organosilicate glass (SiCOH) with two methyl groups to three Si (modelled as Si27C18O45H54), reaction Si-CH3 + HCl → Si-Cl + CH4 of one molecule with one Si-CH3 bond, at one 1.85 Å bond picked for a low product, with the attacked Si bonded to 3 O and 1 C, and the leaving C to 3 H and 1 Si at angles of 111°, 111° and 111° to the bond; r2SCAN on r2SCAN+rVV10 geometries (remark: barely checked against measurements; the glass is a bond-switching model; probably about 0.2 eV too low, to judge by coupled cluster on molecules); transition-state energy relative to the gas-phase molecule and pristine glass: 1.95 eV; activation energy E_a from the lowest-energy pre-reaction state at the bond: 2.01 eV
cleavage of the Ge–Ge bond in Ge(GeH3)(OH)2-GeH3 (Ge cluster model) by HCl in aqueous solution, 3 extra explicit H2O, [preassociated etchant] = 1 M, direct route, no adduct; ωB97M-V/SMD//B3LYP-D4 (remark: this method missed its lab check); ΔG_RC relative to isolated reactants (T = 25 °C): 2.6 kJ/mol; Gibbs free energy change from the isolated reactants to the first transition state, where the germanium–chlorine bond forms and the germanium–germanium bond breaks, at 25 °C: 124.0 kJ/mol; Gibbs free energy of the intermediate (bond cleaved, new group on the central atom) relative to the separated reactants at 25 °C: 118.9 kJ/mol; Gibbs free energy of the product complex relative to the separated reactants at 25 °C: -15.1 kJ/mol
gas-phase negative ion formation via e⁻ + CF3CH2OCF2CHF2 → CHF2CF2OCHCF3 + H⁻, parent molecule: 1,1,2,2-tetrafluoroethyl 2,2,2-trifluoroethyl ether; ωB97M-V//ωB97X-D3(BJ) (remark: not checked against measurements); E_th (thermochemical, 0 K): 3.47 eV
the reaction CH3CH2CH2CH2* → CH3CH2CH2CH* + H* on Ir(211); r2SCAN+rVV10//rev-vdW-DF2 (remark: not checked against measurements); reaction energy at infinite separation of the adsorbed species: -0.58 eV
Si0.5Ge0.5(100) surface with OH on the Si atom and H on the Ge atom of every dimer, on alternating sides of the dimer row, etch step (*Ge)2(*GeH)Si(OH) + HF(g) + H2O(g) → (*Ge)2(*GeH)SiF + H2O(g) + H2O(g) (HF replacing OH, with H2O as the proton's relay), Si site with initial bond lengths Si-O 1.66 Å and Si-Ge 2.39, 2.39, 2.46 Å, breaking the 1.66 Å bond, 1.22 nm² cell; r2SCAN+rVV10 (remark: one random arrangement of the alloy; the saddle covers only part of the step); ΔZPE‡ (relative to the adsorbed state): -0.03 eV; zero-point energy difference, transition state minus isolated reactants: 0.18 eV
amorphous SiO2 with 4.1 OH/nm², full inhibitor layer of 3-hexyne (bound by hexyne + H* → C6H11*), 3.4 molecules per nm² in a 1.45 nm² surface cell; rev-vdW-DF2//r2SCAN+rVV10 (remark: r2SCAN+rVV10 missed its lab check on layers' densities and losses; one patch of a glass that a learned potential made; the slab has a lower form; this layer may not form); average ΔE of reaction per molecule: -1.37 eV
low-density amorphous InGaZnO4 (4.75 g/cm³), Ga atom (neighbours O at 1.85, 1.85, 1.87 and 1.88 Å; nearest metal In at 3.06 Å; 3.54 Å from the defect) at an O vacancy holding one H (charge 0; as H on metal; the missing O was bonded to 2 In and 1 Ga; nearest metals Ga at 1.7 Å, In at 2.7 Å, Zn at 3.3 Å, Ga at 3.3 Å and In at 3.4 Å); DFT-r2SCAN (remark: a learned potential made the glass); s-projected atomic spin population (PAW sphere): 0.004 electrons; n_p↑ − n_p↓ within the atomic PAW sphere: 0.000 electrons; net spin of d character in the atom's projector augmented-wave sphere: 0.002 electrons
hydroxylated (0001) surface of α-Al2O3 with a bridging OH density of 15.3 nm⁻², Mo atom (in F5Mo; bonded to 5 F, and to O of the surface) of the adsorbed product of the step O-H* + MoF6 → O-MoF5* + HF, adsorbate coverage of 0.73 per nm²; r2SCAN+rVV10 (remark: the product may have lower forms); length of the shortest molybdenum–fluorine bond: 1.84 angstrom; maximum bond distance r_max(Mo–F): 1.89 angstrom; d(Mo–O_surf): 1.76 angstrom; perpendicular height above the outermost heavy atom of the adsorbate-free substrate: 2.4 angstrom
Al_Ni at the asymmetric Σ75 (3 -4 0)/(2 -11 10) GB (θ = 52.2°) in CsCl-structured NiAl, antisites at 3.25 at./nm² in the lowest-energy distribution found; LAK + Landauer transport (remark: the same calculation in r2SCAN missed its lab check on pure metals' clean boundaries; may not be converged); specific resistance: 0.820 fΩ m²; electron reflection coefficient R (mean), (3 -4 0) side incidence: 45.5 %; electron reflection coefficient R (mean), (2 -11 10) side incidence: 46.1 %; conductance per area from the Landauer formula: 0.5582 ×10¹⁵ S/m²
beta-silicon nitride, Fe substituting for Si (Fe_Si), orientation-averaged, defect charge -1, spin moment 5 μ_B, concentration 1·10²⁰ cm⁻³, neglecting scattering by free electrons and holes; r2SCAN + T-matrix and Boltzmann transport (remark: this method missed its lab check on dopants that give free carriers; the defect's scattering is probably a little low; leaves out scattering by the defect's spin or reorientation; this method makes the pure crystal's conductivity far too high); lattice thermal conductivity at 300 K with a boundary scattering length of 20 nm: 17.5 W/(m K); lattice thermal conductivity at 300 K with a boundary scattering length of 100 nm: 33.1 W/(m K); lattice thermal conductivity at 300 K with a boundary scattering length of 1000 nm: 58.7 W/(m K)
the bcc Mo(110) / 12.5 Si atoms per nm² / bcc Mo(110) junction, listed from the bottom up, close-packed rows parallel; DFT-r2SCAN (remark: an idealized interface; a lower structure may exist); mean net Bader charge on interlayer Si: -0.49 e; shortest Si-Mo contact: 2.53 angstrom
first transition state in the aqueous cleavage of the Si-O bond of Si(OH)-O at a corner of the cage Si4O6, whose other corners bear H (a cluster model of SiO2) by HF2⁻, 3 further explicit waters, etchant at 1 mol/L, associative path; at this point: Si-F forms; B3LYP-D4/C-PCM; interatomic distance r(Si-O) for the bond to the departing group: 1.670 angstrom; imaginary frequency magnitude: 125 cm-1; Si···F distance for the bond being formed: 2.263 angstrom; angle between the forming bond and the leaving-group bond: 80 degrees
amorphous indium gallium zinc oxide with an atomic ratio of In:Ga:Zn = 3:2:1, O atom (neighbours Zn at 2.06 Å (which has 5 O), In at 2.12 Å (4 O), In at 2.19 Å (5 O), In at 2.26 Å (6 O); 2.67 Å from the defect) at an O vacancy (charge +1; the missing O was bonded to 3 In; nearest metals In at 2.1 Å, In at 2.2 Å, In at 2.3 Å, Ga at 3.0 Å and Ga at 3.4 Å); HSE06 on r2SCAN geometries (remark: not checked against measurements; a learned potential made the glass; it may ionize in a larger cell; this form is never the stable one in HSE06); A_iso(¹⁷O): -54.2 MHz; ¹⁷O hyperfine coupling A_xx (smallest-magnitude principal value): -42.2 MHz; principal ¹⁷O HFCC (middle in magnitude): -42.7 MHz; largest-magnitude principal component of the oxygen-17 hyperfine interaction: -77.9 MHz
AlBr3(ads) → AlBr2(ads) + Br(ads) on Al-terminated Al3Ta(110); harmonic transition-state theory on rev-vdW-DF2 (remark: this method missed its lab check on barriers); 200 °C forward rate constant, log10(k/s⁻¹): 8.4; 300 °C forward rate constant, log10(k/s⁻¹): 9.2; 400 °C forward rate constant, log10(k/s⁻¹): 9.7; lg(k_rev/s⁻¹) at 300 °C, site-normalised, unit coverages: 11.5; base-10 logarithm of the reactive sticking coefficient at 300 °C: 0.0
second intermediate in the aqueous cleavage of the Ge-O bond of Ge(OH)3-OSi(OH)3 (a cluster model of SiGe's oxide) by HF with H3O⁺, 3 further explicit waters, etchant at 1 mol/L, its parts already together, associative path; at this point: adduct; B3LYP-D4/C-PCM; interatomic distance r(Ge-O) for the bond to the departing group: 2.054 angstrom; new Ge–F bond length: 1.815 angstrom; entering group–reaction centre–leaving group bond angle: 178 degrees
baddeleyite-type hafnium oxide, defect pair of H at an interstitial site and Sr substituting for Hf (H_i–Sr_Hf), total spin moment of 1 μB in the +2 charge state and 0 μB in the +1 charge state, with a metastable structure in the +1 charge state; DFT-HSE06; configuration coordinate displacement ΔQ for the +2/+1 transition: 3.47 amu^½ Å; maximum ionic displacement between the +2 and +1 charge states: 0.19 angstrom
CHCN* → CH* + CN* on Co(0001); RPBE//rev-vdW-DF2 (remark: not checked against measurements); reaction energy at infinite separation of the adsorbed species: -0.31 eV
bare (0001) face of ruthenium, MoCl5 adsorbed on a full inhibitor layer of 3-hexyne (bound by hexyne → C6H9* + ½ H2; 3.2 per nm²), 1.57 nm² slab cell, gas phase at 10 Pa; transition-state theory on r2SCAN+rVV10 (remark: not checked against measurements; each molecule is taken to wait as the bound ion; the adsorbed precursor is ionized, so this holds only at about one per cell; with estimated vibrations); log10(θ) at adsorption-desorption equilibrium for the intact molecule, 400 °C, reactions ignored: -1.4
amorphous Si3N4 bearing 4.3 NH2 and 4.3 NH nm⁻² compared with amorphous SiO2 bearing 4.1 OH nm⁻², initial uptake of Mo(C6H6)2 with no inhibitor, at 10 Pa precursor; transition-state theory on r2SCAN+rVV10 (no better than guessing on published processes) (remark: this method missed its lab check on sticking probabilities; first steps on ideal surfaces, not a film's selectivity; one patch of a glass that a learned potential made; the limits are for a further step that takes 1 s or no time; the slab has a lower form; this approach missed its lab check on selectivity; uptake on Si3N4 may be too low; uptake on SiO2 may be too low); lower limit of the base-10 logarithm of the rate of uptake on Si3N4 relative to that on SiO2 at 150 °C: -16.1; lower limit of the base-10 logarithm of the rate of uptake on Si3N4 relative to that on SiO2 at 250 °C: -13.0; lower limit of the base-10 logarithm of the rate of uptake on Si3N4 relative to that on SiO2 at 350 °C: -10.9; upper limit of the base-10 logarithm of the uptake rate on Si3N4 relative to SiO2 at 150 °C: -9.4; upper limit of the base-10 logarithm of the uptake rate on Si3N4 relative to SiO2 at 250 °C: -5.2; upper limit of the base-10 logarithm of the uptake rate on Si3N4 relative to SiO2 at 350 °C: -2.2
an O vacancy in amorphous In-Ga-Zn oxide (In:Ga:Zn = 10:1:1); HSE06 (relaxed in HSE06) (remark: a learned potential made the glass; not checked against measurements); standard deviation across samples of the long-range diffusion barrier starting from the lowest-energy site, charge +2: 0.09 eV
interstitial H near the interface of Hf0.5Zr0.5O2/SiO2 on Si(001), 1.4 Å into the amorphous Hf0.5Zr0.5O2 from interface 3, the second interface of SiO2 with Hf0.5Zr0.5O2, bonded to 1 O at charge +1, bonded to 2 Hf + 1 Zr at charge -1, Fermi level at the VBM of Si, against H2 molecules; HISS (remark: one site in one model; includes a wider rearrangement of the stack; its depth differs with its charge; not checked against measurements); ΔE_f, charge state -1: 1.01 eV
gas-phase negative ion formation via e⁻ + HNiPr2 → (CH3)2CHNHC(CH3)2 + H⁻, parent molecule: diisopropylamine; r2SCAN-D4//ωB97X-D3(BJ) (remark: not checked against measurements); E_th (thermochemical, 0 K): 2.85 eV
MoO2I2 + CO → MoOI2 + CO2 (O transfer, gas phase); transition-state theory with Eckart tunneling on PW6B95-D3(BJ)//ωB97X-D3(BJ) (remark: the same calculation in ωB97M-V missed its lab check on rates; needs a change of spin, so may be far slower); base-10 logarithm of the bimolecular rate constant in cm³ molecule⁻¹ s⁻¹ for the singlet path at 100 °C in the high-pressure limit: -29.3; base-10 logarithm of the bimolecular rate constant in cm³ molecule⁻¹ s⁻¹ for the singlet path at 200 °C in the high-pressure limit: -26.0; base-10 logarithm of the bimolecular rate constant in cm³ molecule⁻¹ s⁻¹ for the singlet path at 300 °C in the high-pressure limit: -23.9; base-10 logarithm of the bimolecular rate constant in cm³ molecule⁻¹ s⁻¹ for the singlet path at 400 °C in the high-pressure limit: -22.3
Hf-substituted perovskite SrTiO3 (1 Hf on Ti sites per 4 formula units), (001) epitaxial film at a biaxial misfit strain of -1%, P1 phase, pseudocubic axes chosen so that a ≤ b; DFT-PBEsol (remark: not checked against measurements; functionals give different space groups; for one orientation of the dopants); a: 3.902 angstrom; b-axis length: 3.902 angstrom; lattice parameter c: 4.000 angstrom; volume per f.u.: 60.91 Å³; mean octahedron–anion–octahedron bond angle: 168.1 degrees